amorphous InGaZnO4 of low density (5.53 g/cm³), H atom (neighbours Zn at 1.78 Å (which has 4 O), Zn at 1.80 Å (4 O); nearest O at 2.46 and 2.51 Å) with the most spin in its sphere at interstitial H (charge 0; as H on metal; nearest metals Zn at 1.8 Å, Zn at 1.8 Å, Zn at 2.5 Å, Zn at 2.6 Å and Ga at 2.8 Å) by r2SCAN (remark: a learned potential made the glass; the structure isn't a minimum in HSE06; this form is never the stable one in HSE06) => s-like net spin within the atom's PAW radius 0.192 electrons
Ga2O3 in the amorphous phase, O atom (neighbours Ga at 1.88 Å (which has 3 O), Ga at 1.92 Å (5 O), Ga at 1.93 Å (5 O); 2.9 Å from the defect) at an O vacancy (charge +1; the missing O was bonded to 3 Ga; nearest metals Ga at 1.8 Å, Ga at 1.9 Å, Ga at 2.2 Å, Ga at 3.4 Å and Ga at 3.5 Å) by LAK on r²SCAN geometries (remark: a learned potential made the glass; this form is never the stable one in HSE06) => s-like net spin within the atom's PAW radius 0.007 electrons, spin-up minus spin-down p occupancy of the atom's PAW sphere 0.071 electrons